Computed values

1. (010) ScZr$_4$In surface (Cmmm), 21.2 Å thick film: GGA-PBEsol calculated band gap 0.00 eV
2. (101) Pt$_4$PdZn$_5$ surface (P4/mmm), 11.2 Å thick film: r2SCAN+SOC electronic DOS in a window of about ±0.2 eV centered on the Fermi energy 0.287 states/eV per atom
3. NaBa$_3$BiO$_6$ (R$\bar{3}$c), silver replacing sodium, 1 out of 4: r2SCAN meta-GGA lattice constant a 10.42 Å, c-axis lattice parameter 12.20 Å, average bond length at the dopant site (6 nearest neighbors) 2.540 Å, change in cell volume per atom 0.378 %
4. Ta$_2$Ru (Cmcm), neutral tantalum on the ruthenium site, 36 atoms per supercell: HSE06 hybrid DFT electronic DOS in a window of about ±0.4 eV centered on the Fermi energy 0.409 states/eV per atom
5. BaPdGa (P6$_3$/mmc), neutral oxygen in an interstitial position, 24-atom cell, μ$_i$ = μ$_i$(pure element): HSE06 hybrid DFT (remark: doubtful: it includes the strain energy of another functional's geometry) formation enthalpy -3.75 eV
6. NaAuO$_2$ (sodium aurate) (Cmcm), (100) slab, 5.4 Å thick film: HISS calculated band gap 3.12 eV
7. Hf$_3$Ti$_3$GeSi$_2$ (P$\bar{6}$2m): r2SCAN+D3(BJ)-ATM enthalpy of formation -0.80 eV atom⁻¹
8. BaZnSe2 (Pnma), (001) surface, 22.8 Å film: vdW-DF3-opt1 (remark: doubtful: it includes the strain energy of another functional's geometry) γ$_{surf}$ 0.63 J/m2
9. Sc$_2$BiSbS$_4$ (C2): HSEsol calculated band gap 0.00 eV
10. NaAgPbSe$_2$ (P2/c): BEEF-vdW average electron effective mass 0.35 mₑ
11. LiAgBi2Se4 (P2/m), neutral Ag-on-Li antisite, 32-atom cell, from the pure elements: GGA-PBEsol formation enthalpy 1.88 eV
12. Zr$_2$PdGe$_2$ (C2/m), neutral vacant zirconium site (15-fold site), 30-atom cell, μ$_i$ = μ$_i$(pure element): r2SCAN+D3(BJ) formation enthalpy 3.79 eV